DFT results

HgMg2S4Zn in No. 121, Sb at the Zn position, 1 in 5
functional: HSEsol
remark: doubtful
net spin magnetic moment per cell: 1 Bohr magnetons

melilite-type Be2O7SiY2, neutral native Y interstitial, 48-atom cell
functional: rVV10
net spin magnetic moment per cell: 1 Bohr magnetons
maximum local spin moment: 0.408 Bohr magnetons

rock salt SeSn, Co at the Sn position, 12.5% Co
functional: PBEsol+U
remark: doubtful: the moment doesn't fit the electron count, so bands are partly filled on this k-mesh
net spin magnetic moment per cell: 2.326 Bohr magnetons
maximum local spin moment: 1.973 Bohr magnetons

Cu2CoCrO4 in C2/m, F substituting for O (next to 3 Co and 1 Cu), 1 in 16
functional: DFT-PBEsol
net spin magnetic moment per cell: 1 Bohr magnetons
maximum local spin moment: 2.349 Bohr magnetons

sillimanite (Al2O5Si), Zn at the Si position, 1 in 4
functional: DFT-r2SCAN
net spin magnetic moment per cell: 2 Bohr magnetons
maximum local spin moment: 0.745 Bohr magnetons

Ba4CeMn3O12 in R-3m, F substituting for O (6-fold site), 1 in 36
functional: DFT-PBEsol
remark: not the ground state
net spin magnetic moment per cell: 26 Bohr magnetons
maximum local spin moment: 2.303 Bohr magnetons

chalcopyrite AgInS2 in I-42d, Ta substituting for Ag, 1 in 10
functional: AM05
remark: doubtful: the moment doesn't fit the electron count, so bands are partly filled on this k-mesh
net spin magnetic moment per cell: 1.258 Bohr magnetons
maximum local spin moment: 0.562 Bohr magnetons

BaI6SrTl2 in No. 146, neutral Sr-on-Tl antisite (site 2 of 2), 30-atom cell
functional: DFT-r2SCAN
net spin magnetic moment per cell: 1 Bohr magnetons
maximum local spin moment: 0.346 Bohr magnetons

zinc blende HgSe, Sn at the Se position, 12.5% Sn
functional: DFT-PBEsol
remark: doubtful
net spin magnetic moment per cell: 0.305 Bohr magnetons
maximum local spin moment: 0.053 Bohr magnetons

H6RhY in No. 166, Er at the Y position, 1 in 4
functional: BLYP+U+SOC
remark: doubtful
net spin magnetic moment per cell: 2.89 Bohr magnetons
maximum local spin moment: 2.860 Bohr magnetons
largest single-atom μ_orb (magnitude): 1.981 Bohr magnetons

Al2Fe3Si3 in No. 2, Se at the Si position (11-fold site), 1 in 12
functional: PBEsol+SOC
net spin magnetic moment per cell: 1.999 Bohr magnetons
maximum local spin moment: 0.430 Bohr magnetons
largest single-atom μ_orb (magnitude): 0.007 Bohr magnetons

Mg3S4Se2Zn3 in No. 8, As at the Se position (next to 2 Mg and 2 Zn), 1 in 6
functional: r²SCAN+D3(BJ)
net spin magnetic moment per cell: 1 Bohr magnetons
maximum local spin moment: 0.390 Bohr magnetons